Simulation summary

DFT-PBE predicts that Cd₃B₂Sn₃C₂ in P6̄m2 (biaxially strained by +0.8% in the (0001) plane) (remark: doubtful) has a density of states within about 0.2 eV of the Fermi level of 0.235 states/eV per atom.